1. tetragonal ordered RbCaAs0.5Sb0.5 (P4mm): PBEsol+D3(BJ) mean atomic volume 35 Å^3/atom
2. orthorhombic NiCoFeHf (Pmm2): vdW-DF-cx near-Fermi-level density of states (DOS, window half-width ≈ 0.2 eV) 0.945 states/eV per atom, Fermi velocity averaged over the Fermi surface 2.264 10⁵ m/s, degree of spin polarisation around E_F -66.57 %, largest local magnetic moment (spin contribution) 2.621 μB
3. rhombohedral ordered Cd0.5Hg0.5S (R3m), +2.4% biaxial strain in the (0001) plane: PBE (remark: doubtful: the gap is so narrow that the bands may be crossed or inverted) calculated smallest direct gap 0.100 eV
4. Cs4PtPdC4 (P-3m1): PBEsol mean atomic volume 28 Å^3/atom
5. 2H-Si0.5Ge0.5, +4.5% biaxial strain in the (0001) plane: PBE calculated bandgap energy 0.0 eV; vs experimental value: Si0.5Ge0.5 (alloy, amorphous): optical gap = 1.43 eV (film, hydrogenated a-Si,Ge:H, about 50 at.% Ge, magnetron sputtered, Tauc plot)
6. hexagonal Co4HoC (P6/mmm): PBE formation energy from the elements -0.2 eV atom⁻¹
7. tetragonal Ni9PtFeMn (P4mm), -1.6% biaxial strain in the (110) plane: PBEsol net spin moment 1.0 Bohr magnetons per atom
8. tetragonal ordered In0.25Ga0.25Al0.5N (P-42m): PBEsol unit-cell parameter a 4.562 Å, cell parameter along the c axis 4.546 Å, crystal density 5.170 g/cm^3, mean nearest-neighbour distance 1.945 Å